formula & system & functional & remark & optical transition level for charge 0 → -1 above E$_{V}$ of 4H-SiC [eV] & ionic relaxation energy in charge state -1 after a vertical transition from charge state 0 [eV] & optical transition level for charge -1 → 0 above E$_{V}$ of 4H-SiC [eV] & ionic relaxation energy in charge state 0 after a vertical transition from charge state -1 [eV] & 1D configuration coordinate offset ΔQ, charge states 0/-1 [amu^½ Å] \\
\hline
a C dangling bond (backed by three Si, a C adatom on the hollow site) near the interface of SiO2 on the polar faces of 4H-SiC (model 4) & 0.4 Å into the amorphous SiO2 from interface 1, the Si face, (0001), of 4H-SiC against SiO2 & hybrid DFT (HSE06) & one site in one model; this method missed its lab check & 2.70 & 0.60 & 1.48 & 0.62 & 1.1 \\